Computed values

With r2SCAN+rVV10 shifted to the HSE06 gap, we obtain for thallium copper rhodium bromide (TlCuRhBr6) (C2, no. 5) a RI (long-wavelength limit) of 2.53, a clamped-ion dielectric permittivity ε(∞) of 6.41, a real part of the complex refractive index at 589 nm of 2.30, a birefringence Δn at long wavelengths of 0.178, a birefringence at 589 nm of 0.542 and a photon energy at which the direct absorption coefficient reaches 1 μm⁻¹ of 1.45 eV.